a parallel bilayer of WS2 sliding from AbA BcB to AbA CaC stacking, under a vertical pressure of 2 GPa, sites lettered from the bottom, anions in capitals; optB86b-vdW (remark: not checked against measurements); maximum lateral force per unit area during interlayer sliding: 828 MPa